First-principles data

compound & symmetry & theory & remark & formation energy [eV/atom] \\
\hline
TiMo2AlC2 & P63/mmc & r²SCAN & - & -0.56 \\
As$_{2}$Ga$_{5}$N$_{3}$ & No. 5 & r²SCAN+D3(BJ)-ATM+SOC & - & -0.37 \\
AgBr$_{2}$FeI$_{2}$ & No. 5 & MACE-MPA-0 (machine-learned potential) & doubtful: it relaxed to a cell whose proportions differ from the given one's by over 8% & -0.52 \\
BaLaMgSrTe$_{4}$ & No. 10 & PET-OMat-S (machine-learned potential) & - & -1.43 \\